Simulation summary

A surface Mo atom (bonded to 10 Mo, and to Si of the adsorbate; 0.1 Å above the adsorbate-free surface's top heavy atom) beside the adsorbed product of the step SiH3* → SiH2* + H* (earlier: SiH4 dissociates at its bond to H) on uncovered (110) face of molybdenum (at a coverage of 0.89/nm²) was studied in r2SCAN ΔSCF on r2SCAN+rVV10 geometries (remark: its lab check passed, but had no case like this; the product may have lower forms), where its Mo 3d5/2 BE (vs. EF, one-point calibration to experiment) equals 227.77 eV, its Mo 3d5/2 binding energy shift relative to the substrate peak equals -0.12 eV, its initial-state part of BE(Mo 3d5/2) − BE(substrate Mo 3d5/2) equals 0.00 eV and its Mo 3d5/2 final-state shift vs. the substrate line equals -0.12 eV.